When NiRhF6 [P312] is calculated with r2SCAN-L, the magnetization M is 0.37 μB/atom.

When Cu4Pt5Mo [#123] (+2% biaxial strain in the (001) plane) is calculated with r2SCAN meta-GGA, the strain along the (001) plane normal is -3.177 %.

We ran HSE06+D3(BJ) on MnAt2 [C2/m] and found that its computed band-gap energy is 2.78 eV.

When Cu2Pt3 [#166] (at 20 GPa) is calculated with r2SCAN meta-GGA, the unit cell dimension a is 2.662 Å, the unit-cell parameter c is 31.73 Å, the ρ_calc is 18.22 g cm⁻³, the mean nearest-neighbour (NN) spacing is 2.563 Å, the shortest center-to-vertex distance in the Cu coordination polyhedron is 2.561 Å and the longest Cu–neighbour distance in the first coordination sphere is 2.662 Å.

We ran HSE06 hybrid DFT on cubic barium plutonate and found that its largest atomic spin magnetic moment is 3.555 Bohr magnetons.

When AlGaSSe2 [P43] is calculated with vdW-DF-cx (remark: doubtful: it includes the strain energy of another functional's geometry), the energy relative to the Pmm2 ordering is 1.886 meV per atom.

We ran HSE06+D3(BJ) on GaAuF5 [#85] and found that its volume per atom is 15.1 Å3/atom.

We ran DFT (PBEsol) on ZnAu2Sc3 [#123] and found that its volume per atom is 18.6 Å3/atom.

We ran DFT-LDA on MgMnSe2 [P-4m2] (+1% biaxial strain in the (001) plane) and found that its computed band-gap energy is 0.57 eV.

When Al4CuAg2Ir [#156] (+1% biaxial strain in the (0001) plane) is calculated with r2SCAN meta-GGA, the unit cell dimension a is 4.267 Å, the unit-cell parameter c is 8.058 Å, the ρ_calc is 7.572 g cm⁻³, the mean nearest-neighbour (NN) spacing is 2.552 Å, the shortest center-to-vertex distance in the Cu coordination polyhedron is 2.464 Å and the longest Cu–neighbour distance in the first coordination sphere is 2.903 Å.

When ScO2 [C2/m] is calculated with HSE06 hybrid DFT, the computed band-gap energy is 5.23 eV.

We ran HSE06+D3(BJ) on C2H5Cl [#14] (at 2 GPa) and found that its lowest zone-centre optic mode frequency (negative when imaginary) is 39.99 cm⁻¹.

We ran HSE06 hybrid DFT on PtCo3Ni [R3m] (-0.75% uniaxial strain along [010]) and found that its computed band-gap energy is 0.00 eV.

When Sn2Si4C3Ge3 [#25] (-1% biaxial strain in the (010) plane) is calculated with BEEF-vdW, the density of states N(E) averaged over approximately EF ± 0.4 eV is 0.058 states/eV per atom.

We ran HSE06 hybrid DFT on AlNaSe2 [#164] and found that its enthalpy of formation is -1.14 eV/atom.

When TaMoFe4 [P-3m1] is calculated with DFT (PBEsol) (remark: doubtful), the volume per atom is 12.0 Å3/atom.